{"compound": "GaVO4", "space_group": "Pnc2", "method": "DFT-HSE06", "E_form [eV atom⁻¹]": -2.12}
{"compound": "lanthanum diselenide", "space_group": "#71", "method": "PET-MAD-S 1.6 (machine-learned potential)", "atomic volume [Å³ per atom]": 29.7}
{"compound": "Zr2Ti3V3N4", "space_group": "Pm", "system": "B substituting for N (next to 2 Ti and 4 V), 1 in 8", "method": "DFT-PBEsol", "electronic density of states near the Fermi level (within about 0.4 eV) [states/eV per atom]": 0.624}
{"compound": "W3Ta2S8Se2", "space_group": "#8", "system": "sheet, 1L", "method": "rVV10", "E_form [eV atom⁻¹]": -0.82}